Calculated properties

With r2SCAN, we obtain for Hf3Ti3Ge2Si in No. 157 a density of states within about 0.4 eV of the Fermi energy of 0.556 states/eV per atom. With PBEsol, we obtain for scandium replacing titanium in LiTiFePt in No. 216 (on 1 of 8 sublattice sites) a density of states within about 0.4 eV of the Fermi energy of 1.020 states/eV per atom, a degree of spin polarisation around EF of -52.76 % and a maximum site-projected spin moment of 1.009 Bohr magnetons. With mBEEF, we obtain for a neutral P vacancy (site 1 of 2) in In5N3P2 in R3m (30-atom cell) a density of states within about 0.4 eV of the Fermi energy of 0.123 states/eV per atom. Calculations on germanium replacing sulfur (site 1 of 2) in tantalum disulphide (TaS2) in No. 166 (25% Ge doping) with rev-vdW-DF2 yield a density of states within about 0.4 eV of the Fermi energy of 0.495 states/eV per atom.